ScAl [#221], Sc_i, two Sc atoms sharing one Sc site, pair axis roughly ∥ ⟨101⟩ | r²SCAN + dilute-defect thermodynamics (remark: not checked against measurements) | effective defect formation energy E_f,eff from the local Arrhenius slope of concentration at 300 °C, stoichiometric compound 4.22 eV | E_f^eff (300 °C, 0.2 at.% excess Al) 4.79 eV | E_f^eff (300 °C, 0.2 at.% excess Sc) 3.81 eV
native copper oxide modeled as Cu2O(100) with 5.6 bridging OH nm⁻², reaction O-[C4H12NSi]* + Hf(NMe2)4 → O-Hf(NMe2)3* + [C4H12NSi]NMe2 (Hf(NMe2)4 = tetrakis(dimethylamido)hafnium) at a full inhibitor layer of bis(dimethylamino)dimethylsilane (bound by SiMe2(NMe2)2 + H* → SiC4H12N* + C2H7N; 1.4 per nm²), 1.43 nm² supercell | optB88-vdW//r²SCAN+rVV10 (remark: not checked against measurements; other bonds change too) | reaction energy with the products still adsorbed, referenced to the separated reactants -0.15 eV | overall energy change of reaction from isolated reactants to isolated products -0.51 eV